DFT results

MACE-MPA-0 (machine-learned potential) run on La2AlSn (space group Amm2, No. 38) finished: formation energy = -0.63 eV per atom
DFT-LDA run on wurtzite mercury telluride (remark: doubtful: it includes the strain energy of another functional's geometry) finished: formation energy = -0.15 eV per atom; vs observed: HgTe (F-43m): formation enthalpy -33.9 kJ/mol (298 K)